Computed values

Compound & System & Functional & Remark & Result \\
\hline
amorphous SiO₂ surface bearing 4.1 OH groups per nm² & inhibitor layer of benzotriazole (bound by benzotriazole + OH* → C6H4N3* + H2O), slab cell with a surface area of 1.45 nm² & ωB97M-V//r2SCAN+rVV10 & r2SCAN+rVV10 missed its lab check on layers' densities and losses; one patch of a glass that a learned potential made; the full layer is unfavourable at 200 °C and 100 Pa; the slab has a lower form & mean reaction energy of the molecules added between 1.4 and 2.1 per nm² 0.51 eV; mean reaction energy of the molecules added between 2.1 and 2.8 per nm² 0.66 eV \\
bare (100) face of TiN & inhibitor layer of pyridine (bound by pyridine → C5H4N* + ½ H2), slab cell with a surface area of 1.78 nm² & optB88-vdW//r2SCAN+rVV10 & r2SCAN+rVV10 missed its lab check on layers' densities and losses; its electronic state is in doubt & mean reaction energy of the molecules added between 3.4 and 3.9 per nm² -0.92 eV; mean reaction energy of the molecules added between 3.9 and 4.5 per nm² -0.57 eV; mean reaction energy of the molecules added between 4.5 and 5 per nm² -0.26 eV \\
bare Cu(100) substrate & ordered monolayer of the thiol C8H18S (R-SH → RS* + ½ H2, R = octyl) & rev-vdW-DF2 & not checked against measurements; without the metal adatoms that real thiolates bind; a small difference, which magnifies errors & reaction energy ΔEr per molecule inserted into the monolayer (from 3.94 to 4.51 molecules/nm², negative if downhill) -1.7 eV; reaction energy ΔEr per molecule inserted into the monolayer (from 4.51 to 5.26 molecules/nm², negative if downhill) -1.8 eV \\
clean ruthenium (0001) surface & inhibitor layer of pyridine (bound by pyridine → pyridine*), slab cell with a surface area of 1.57 nm² & r2SCAN+rVV10 & this method missed its lab check on layers' densities and losses & mean reaction energy of the molecules added between 0 and 0.6 per nm² -2.84 eV; mean reaction energy of the molecules added between 0.6 and 1.3 per nm² -2.59 eV; mean reaction energy of the molecules added between 1.3 and 1.9 per nm² -2.44 eV; mean reaction energy of the molecules added between 1.9 and 2.5 per nm² -2.02 eV; mean reaction energy of the molecules added between 2.5 and 3.2 per nm² 0.58 eV \\